DFT results

Formula, Case, Functional, Remark, Ground-state partial charge on Ti from Bader analysis [e], "Bader charge on core-ionised Ti, counting the hole's positive charge [e]"
hydroxylated anatase TiO₂(001) slab with 4.7 terminally bound OH per nm² of surface, "surface Ti atom (bonded to 5 O, and to O of the adsorbate; 1.4 Å below the adsorbate-free surface's top heavy atom) beside the adsorbed product of the step O-TiF3* + H2O → O-TiF2(OH)* + HF (earlier: TiF4 binds at O-H and loses F as HF), at a coverage of 0.78/nm²", r2SCAN on r2SCAN+rVV10 geometries, the real surface's full reconstruction is left out; the product may have lower forms, 2.30, 2.09